Simulation summary

- TiMn₁₂ (No. 115): DFT-r2SCAN formation energy 0.07 eV per atom
- Na4PuMo4O16 (I41/a): DFT-r2SCAN formation energy -2.38 eV per atom
- MgTi₂V (No. 123): DFT-r2SCAN formation energy 0.07 eV per atom
- FrLiCdTe₂ (No. 119): r2SCAN+rVV10 formation energy -1.04 eV per atom
- La₅Fe₂B₆ (No. 166): DFT-r2SCAN formation energy -0.34 eV per atom
- Mg₁₃Al₁₄ (No. 229): DFT-r2SCAN formation energy 0.09 eV per atom
- Na₂S₂O₅ (No. 14): DFT-r2SCAN formation energy -1.64 eV per atom [measured: formation enthalpy -1478 kJ/mol, or -1.702 eV/atom]
- Na₆Co(SO₄)₄·4H₂O (No. 2): r2SCAN+U formation energy -1.69 eV per atom
- C₇H₄S₃ (No. 15): r2SCAN+rVV10 formation energy 0.08 eV per atom
- Ti₂Cu₂In (No. 127): DFT-r2SCAN formation energy -0.19 eV per atom
- La₃Bi₃O₁₁ (No. 201): DFT-r2SCAN formation energy -2.20 eV per atom
- BaMgAsH (No. 156): DFT-r2SCAN formation energy -1.00 eV per atom